Relaxed structures from a DFT study of interstitial O near the interface of SiO2 on the polar faces of 4H-SiC (model 3)

They can include metastable forms and reference structures, such as a clean host or a free molecule. Learned potentials proposed many of the starting structures, and made any amorphous part.

A periodic cell (C182H16O125Si238, charge -1, net moment 1 μB), relaxed in HSE06:
561
Lattice="10.6704 11.089 0 -11.524 11.089 0 -0.2774 0.1456 26.3739" pbc="T T T"
C 4.113 4.497 0.617
C 3.272 7.485 0.596
C 3.691 15.59 0.614
C 2.844 18.58 0.595
C -0.971 3.016 0.744
C 5.505 9.646 0.691
C -5.592 9.651 0.688
C -3.494 11.883 0.681
C 7.601 11.881 0.688
C -6.5 12.619 0.713
C 4.599 12.619 0.712
C -1.397 14.106 0.74
C -4.396 14.856 0.689
C 6.706 14.859 0.687
C 0.033 0.058 0.76
C 1.953 2.187 0.761
C 1.15 5.223 0.759
C -1.803 5.971 0.805
C -4.787 6.715 0.77
C 6.308 6.712 0.773
C 0.332 8.175 0.803
C -2.587 8.985 0.827
C 8.51 8.984 0.825
C -8.69 10.417 0.841
C 2.41 10.415 0.842
C -0.391 11.146 0.758
C 1.528 13.276 0.757
C 0.725 16.313 0.755
C -2.231 17.061 0.798
C -0.096 19.265 0.802
Si 3.284 13.844 1.247
Si -2.251 4.246 1.335
Si 2.861 5.742 1.278
Si -6.089 7.946 1.309
Si 5.007 7.942 1.313
Si -6.913 10.889 1.293
Si 4.186 10.888 1.294
Si -1.754 12.358 1.287
Si 9.341 12.357 1.29
Si -4.792 13.118 1.322
Si 6.306 13.12 1.323
Si -7.815 13.843 1.25
Si 0.298 14.59 1.35
Si -2.68 15.336 1.33
Si -5.683 16.073 1.316
Si 5.418 16.075 1.313
Si 2.436 16.834 1.275
Si 0.723 3.5 1.353
Si -0.108 6.459 1.381
Si -3.07 7.209 1.359
Si 2.028 8.662 1.382
Si -0.868 9.449 1.419
Si -3.925 10.188 1.377
Si 7.171 10.185 1.38
Si -0.535 17.548 1.377
Si -3.499 18.297 1.357
Si 1.599 19.753 1.382
Si -1.297 20.538 1.419
Si -9.903 11.638 1.633
Si 1.196 11.638 1.632
C 0.744 3.501 3.241
C -2.245 4.239 3.225
C 2.882 5.732 3.186
C -3.082 7.218 3.24
C -6.09 7.944 3.203
C 5.006 7.943 3.207
C -3.932 10.165 3.246
C 7.164 10.163 3.249
C -6.931 10.89 3.204
C 4.167 10.89 3.205
C -1.796 12.367 3.206
C 9.3 12.367 3.209
C -4.799 13.113 3.207
C 6.299 13.114 3.208
C -7.805 13.852 3.173
C 3.294 13.852 3.171
C 0.319 14.59 3.238
C -2.672 15.328 3.221
C -5.669 16.071 3.202
C 5.43 16.071 3.2
C 2.457 16.821 3.183
C -3.51 18.306 3.238
C -0.099 6.462 3.262
C 2.04 8.668 3.267
C -0.921 9.429 3.292
C -0.526 17.55 3.257
C 1.612 19.757 3.265
C -1.349 20.517 3.292
C -9.912 11.635 3.421
C 1.187 11.635 3.42
Si 2.456 4.002 3.832
Si -3.524 5.475 3.84
Si 4.58 6.216 3.835
Si -4.376 8.433 3.849
Si -5.225 11.388 3.846
Si 5.872 11.389 3.849
Si -3.087 13.599 3.837
Si 8.009 13.599 3.841
Si -6.091 14.345 3.821
Si 5.007 14.345 3.822
Si 2.03 15.091 3.83
Si -3.952 16.564 3.838
Si 4.155 17.306 3.832
Si 0.307 1.794 3.91
Si -0.535 4.737 3.865
Si 1.609 6.945 3.874
Si -1.374 7.698 3.883
Si 6.721 8.432 3.851
Si -7.356 9.17 3.861
Si 3.741 9.171 3.865
Si 0.768 9.887 3.947
Si -2.22 10.653 3.875
Si 8.876 10.653 3.877
Si -8.181 12.138 3.888
Si 2.918 12.138 3.889
Si -0.118 12.883 3.907
Si -0.961 15.825 3.861
Si 1.182 18.033 3.87
Si -1.801 18.786 3.88
Si 0.34 20.976 3.945
C 2.46 3.998 5.735
C -3.521 5.472 5.736
C 4.585 6.214 5.731
C -4.377 8.424 5.743
C 6.719 8.425 5.745
C -5.224 11.379 5.74
C 5.873 11.38 5.744
C -3.088 13.598 5.735
C 8.008 13.598 5.74
C -6.083 14.342 5.72
C 5.014 14.342 5.722
C 2.035 15.085 5.734
C -3.948 16.561 5.734
C 4.159 17.302 5.729
C 0.318 1.785 5.789
C -0.527 4.737 5.759
C 1.61 6.949 5.767
C -1.379 7.693 5.772
C -7.358 9.17 5.756
C 3.739 9.171 5.761
C 0.761 9.898 5.82
C -2.229 10.645 5.766
C 8.867 10.645 5.768
C -8.194 12.131 5.772
C 2.902 12.131 5.775
C -0.107 12.873 5.787
C -0.953 15.825 5.754
C 1.184 18.036 5.762
C -1.806 18.78 5.769
C 0.334 20.986 5.817
Si -4.801 13.108 6.344
Si 6.295 13.108 6.35
Si -5.659 16.069 6.345
Si 5.438 16.069 6.348
Si 0.756 3.511 6.384
Si -2.236 4.24 6.357
Si 2.887 5.718 6.373
Si -0.096 6.463 6.388
Si -3.09 7.197 6.365
Si -6.084 7.933 6.367
Si 5.013 7.933 6.37
Si 2.041 8.667 6.409
Si -0.953 9.413 6.409
Si -3.941 10.145 6.366
Si 7.155 10.146 6.37
Si -6.925 10.89 6.378
Si 4.172 10.892 6.385
Si -9.912 11.639 6.398
Si 1.184 11.639 6.402
Si -1.811 12.37 6.38
Si 9.285 12.371 6.384
Si -7.783 13.86 6.365
Si 3.315 13.859 6.369
Si 0.331 14.6 6.381
Si -2.661 15.329 6.351
Si 2.46 16.806 6.371
Si -0.522 17.55 6.383
Si -3.517 18.286 6.363
Si 1.614 19.754 6.404
Si -1.381 20.499 6.406
C -2.226 4.245 8.24
C -4.802 13.105 8.228
C 6.295 13.106 8.235
C -7.789 13.859 8.247
C -2.651 15.334 8.233
C -5.661 16.072 8.232
C 5.437 16.071 8.236
C -3.509 18.289 8.247
C 0.762 3.511 8.274
C 2.884 5.722 8.264
C -0.09 6.473 8.28
C -3.081 7.2 8.25
C -6.086 7.931 8.255
C 5.01 7.931 8.259
C 2.037 8.673 8.299
C -0.95 9.418 8.3
C -3.938 10.137 8.254
C 7.158 10.138 8.259
C -6.931 10.889 8.26
C 4.165 10.891 8.27
C -9.914 11.64 8.29
C 1.181 11.64 8.297
C -1.806 12.366 8.256
C 9.29 12.366 8.262
C 3.31 13.857 8.253
C 0.337 14.599 8.271
C 2.457 16.81 8.261
C -0.515 17.56 8.273
C 1.611 19.76 8.293
C -1.377 20.503 8.295
Si -3.94 3.749 8.837
Si -4.366 14.839 8.826
Si 2.043 2.28 8.912
Si -0.95 3.004 8.873
Si 4.154 4.487 8.882
Si 1.182 5.237 8.909
Si -1.797 5.974 8.881
Si -4.788 6.71 8.86
Si 6.31 6.71 8.861
Si 3.308 7.436 8.92
Si 0.332 8.194 8.943
Si -2.651 8.914 8.913
Si -5.649 9.654 8.877
Si 5.446 9.654 8.883
Si -8.635 10.398 8.906
Si 2.461 10.399 8.917
Si -0.532 11.144 8.926
Si 10.57 11.139 8.915
Si -3.513 11.868 8.854
Si 7.58 11.87 8.863
Si -6.519 12.623 8.863
Si 4.583 12.624 8.878
Si 1.616 13.368 8.915
Si -1.375 14.089 8.867
Si 3.726 15.575 8.883
Si 0.756 16.325 8.905
Si -2.222 17.065 8.872
Si 2.882 18.524 8.915
Si -0.095 19.28 8.937
Si -3.079 20.002 8.914
C -3.937 3.755 10.704
C -4.778 6.717 10.734
C -3.518 11.856 10.725
C 7.575 11.86 10.737
C -6.528 12.623 10.746
C -1.373 14.08 10.745
C -4.36 14.843 10.688
C -5.204 17.803 10.737
C -0.951 2.994 10.754
C 4.145 4.488 10.775
C 1.178 5.242 10.806
C -1.778 5.977 10.768
C 3.299 7.431 10.83
C -2.637 8.905 10.824
C -5.651 9.648 10.761
C 5.445 9.648 10.767
C -8.635 10.402 10.799
C 2.459 10.405 10.812
C -11.623 11.141 10.817
C -0.538 11.154 10.836
C 4.578 12.625 10.768
C -9.477 13.376 10.819
C 1.621 13.375 10.821
C 3.716 15.577 10.772
C 0.751 16.329 10.804
C -2.203 17.071 10.755
C 2.874 18.52 10.823
C -3.065 19.993 10.825
C 0.339 8.21 10.862
C -0.086 19.294 10.855
Si -2.225 4.246 11.325
Si -5.229 4.991 11.292
Si -4.8 13.109 11.266
Si 6.301 13.119 11.309
Si -2.642 15.334 11.296
Si -5.648 16.073 11.292
Si 0.741 3.517 11.4
Si -3.073 7.161 11.422
Si -6.072 7.918 11.378
Si 5.025 7.916 11.382
Si -3.939 10.137 11.374
Si 7.156 10.136 11.379
Si -6.921 10.891 11.377
Si 4.176 10.89 11.392
Si -9.908 11.643 11.419
Si 1.181 11.648 11.433
Si -1.855 12.382 11.417
Si 9.261 12.363 11.387
Si 0.314 14.604 11.401
Si -3.499 18.245 11.423
Si 2.872 5.701 11.47
Si -0.085 6.479 11.455
Si -9.044 8.695 11.479
Si 2.052 8.696 11.492
Si -0.945 9.438 11.507
Si -7.761 13.868 11.459
Si 3.334 13.869 11.462
Si 2.445 16.791 11.465
Si -0.512 17.564 11.451
Si -1.369 20.52 11.5
C -5.257 5.008 13.1
C -4.805 13.088 13.074
C 6.323 13.112 13.14
C -2.614 15.345 13.116
C -5.667 16.078 13.105
C -2.211 4.237 13.162
C -3.952 10.112 13.249
C 0.71 3.522 13.279
C -3.069 7.113 13.339
C -6.069 7.888 13.252
C 5.03 7.881 13.254
C 7.144 10.111 13.252
C -6.899 10.887 13.26
C 4.198 10.887 13.275
C -9.899 11.673 13.301
C 1.183 11.683 13.316
C 9.239 12.346 13.292
C -1.912 12.395 13.343
C 0.284 14.611 13.281
C -3.494 18.195 13.344
C 2.864 5.678 13.431
C -0.063 6.491 13.366
C -9.011 8.725 13.412
C 2.085 8.723 13.432
C -7.725 13.874 13.439
C 3.371 13.876 13.434
C 2.433 16.772 13.426
C -0.487 17.577 13.37
C -0.939 9.465 13.468
C -1.36 20.541 13.462
Si 0.269 1.788 13.809
Si -2.682 2.55 13.785
Si 4.634 6.138 13.849
Si 6.744 8.349 13.823
Si -4.355 8.356 13.824
Si -5.193 11.426 13.754
Si 5.904 11.424 13.786
Si -0.186 12.89 13.829
Si -3.241 13.748 13.839
Si -0.583 4.768 13.886
Si -3.585 5.294 13.858
Si -7.238 9.168 13.944
Si -8.154 12.115 13.903
Si 2.938 12.118 13.91
Si -5.871 14.392 13.869
Si 5.209 14.424 13.877
Si -1.011 15.852 13.874
Si -3.986 16.355 13.859
Si 4.196 17.242 13.852
Si 2.389 3.915 14.028
Si 1.645 6.995 14.033
Si -1.383 7.687 13.996
Si 3.863 9.16 13.96
Si -10.282 9.993 14.049
Si 8.789 10.644 13.976
Si -2.316 10.666 13.983
Si 1.963 15.008 14.024
Si 1.22 18.092 14.02
Si -1.808 18.769 13.995
Si 0.81 9.999 14.06
C -4.36 14.819 15.081
C -4.087 3.91 15.247
O 0.097 1.853 15.417
O -3.064 2.942 15.36
O -4.392 8.249 15.45
O 6.718 8.235 15.446
O 5.998 11.588 15.406
O -5.069 11.65 15.369
O -0.337 12.971 15.441
O -0.834 4.894 15.515
O 4.856 5.924 15.459
H -1.409 7.655 15.477
O -8.101 11.932 15.527
O 2.993 11.94 15.533
O -1.323 15.924 15.507
O 4.41 17.036 15.47
H -1.83 18.74 15.477
O 4.24 9.121 15.591
O -6.866 9.152 15.575
O -2.636 10.683 15.618
O 8.465 10.688 15.606
O 2.044 3.629 15.658
O 1.735 7.175 15.677
O -10.078 10.246 15.695
O 1.013 10.256 15.706
O 1.626 14.733 15.657
O 1.33 18.308 15.657
H -4.397 4.214 16.237
H -4.356 14.816 16.166
Si -3.984 11.106 16.433
Si 7.121 11.082 16.45
Si 1 2.641 16.491
Si 5.571 8.723 16.476
Si -5.546 8.751 16.467
Si 0.588 13.751 16.501
Si -9.129 11.26 16.578
Si 1.967 11.269 16.586
Si -0.574 4.883 17.103
Si 4.719 6.031 17.053
Si -1.019 15.983 17.09
Si 4.252 17.159 17.065
Si 1.86 6.746 17.233
Si 1.411 17.876 17.212
O 6.332 9.909 17.271
O -4.792 9.951 17.253
O -9.83 12.535 17.313
O 1.274 12.552 17.321
O -0.017 3.411 17.481
O 3.188 5.884 17.478
O -5.899 7.55 17.488
O 5.241 7.506 17.487
O 7.506 12.209 17.511
O -3.619 12.287 17.452
O -0.412 14.539 17.498
O 0.137 16.994 17.481
O 2.72 16.991 17.475
O 0.617 5.833 17.555
O -8.385 10.541 17.806
O 2.709 10.549 17.813
O -6.02 15.923 17.779
O 5.031 15.98 17.825
O -1.762 5.5 18.021
O -2.201 16.576 18.032
O 1.825 7.852 18.413
O 1.381 18.961 18.408
Si -3.918 12.744 18.95
O 6.576 14.25 18.949
Si 7.166 12.746 18.964
O -4.479 14.256 19.006
Si -5.79 15.183 19.193
Si 5.287 15.185 19.206
Si -1.468 6.271 19.444
O -0.58 7.644 19.435
Si -8.515 10.536 19.419
Si 2.577 10.539 19.425
Si -1.899 17.363 19.447
O -1.013 18.739 19.435
O -7.044 14.26 19.632
O 4.032 14.266 19.646
Si 0.919 8.216 19.719
O -4.995 11.765 19.673
O 6.09 11.78 19.709
Si 0.483 19.317 19.721
O -9.937 9.837 19.839
O 1.159 9.827 19.835
O -2.523 12.66 19.767
O 8.546 12.728 19.808
O -7.265 9.617 19.911
O 3.83 9.628 19.92
O -2.921 6.694 19.991
O -3.349 17.788 19.996
O -8.454 12.031 20.057
O 2.627 12.032 20.067
O -5.081 5.194 20.347
O -5.53 16.314 20.312
O -0.702 5.172 20.369
O -1.12 16.274 20.375
O -5.228 7.848 20.508
O 5.875 7.878 20.501
Si -4.313 6.546 20.784
Si -7.671 13.268 20.76
Si 3.407 13.271 20.773
Si -4.752 17.652 20.771
Si -6.319 8.929 21.028
Si 4.776 8.941 21.036
O 1.373 7.626 21.169
O 0.941 18.722 21.167
Si -5.24 11.683 21.284
Si 5.84 11.697 21.316
Si -2.459 12.745 21.374
Si 8.607 12.793 21.413
O -5.503 10.151 21.727
O -6.494 12.62 21.664
O 4.58 12.628 21.687
Si -0.742 4.496 21.834
O 5.578 10.162 21.753
O -8.59 14.141 21.755
O 2.483 14.146 21.759
O -2.069 14.235 21.798
Si -1.171 15.567 21.825
O -1.688 3.195 21.858
O -7.283 8.138 22.042
O 3.819 8.129 22.04
O -1.406 11.706 22.003
O 9.678 11.757 22.022
O -3.917 12.32 21.961
O 7.157 12.339 22
O 2.795 5.699 22.095
O 2.364 16.797 22.098
Si 2.478 7.276 22.302
O -4.419 17.476 22.347
Si 2.045 18.375 22.303
O 0.702 4.136 22.428
O -3.964 6.38 22.358
O 0.269 15.247 22.45
Si 2.301 4.253 22.625
Si 1.869 15.353 22.633
O -1.435 5.566 22.803
O -1.918 16.589 22.801
O -2.322 9.608 23.283
O 8.753 9.647 23.282
Si -2.838 5.986 23.438
Si -3.294 17.085 23.429
Si -1.592 11.043 23.459
Si 9.496 11.074 23.468
O 2.035 7.596 23.863
O 1.6 18.699 23.862
O -0.125 11.049 24.129
O -11.227 11.055 24.13
O 2.7 4.189 24.207
O 2.286 15.285 24.21
O -2.457 7.262 24.329
O -2.848 18.372 24.275
Si -3.033 8.736 24.445
Si -3.453 19.831 24.437
O -3.328 4.887 24.483
O 6.468 8.621 24.545
O -4.639 8.651 24.531
O -2.513 11.895 24.462
O 8.589 11.927 24.485
O -3.825 16.045 24.511
O -6.27 15.174 24.633
O 4.852 15.234 24.622
O -7.13 9.115 24.696
O 3.978 9.095 24.697
O -5.157 11.128 24.688
O 5.96 11.096 24.687
O -4.344 13.539 24.673
O 6.689 13.511 24.684
O 4.078 6.388 24.769
O 3.645 17.499 24.768
Si 3.906 4.809 25.125
Si -7.925 7.739 25.063
Si 3.18 7.721 25.063
Si 3.489 15.918 25.123
Si -5.713 9.69 25.211
Si 5.393 9.667 25.216
Si -3.935 12.089 25.205
Si 7.155 12.081 25.215
Si -4.782 14.967 25.216
Si 6.327 14.965 25.21
Si -10.705 11.494 25.585
Si 0.396 11.491 25.583
O 1.361 1.974 25.734
O 0.936 13.061 25.73
O -2.547 9.417 25.816
O 8.556 9.413 25.814
O -9.357 10.562 25.807
O 1.744 10.561 25.807
H -1.213 3.185 26.021
H 0.818 5.361 26.035
H -5.045 6.862 26.05
H -6.771 12.748 25.989
H 4.33 12.746 25.988
H -1.639 14.275 26.017
H 0.393 16.45 26.032
H -2.048 6.134 26.091
H 6.049 6.858 26.053
H 0.052 8.332 26.081
H -2.477 17.225 26.084
H -0.375 19.424 26.08
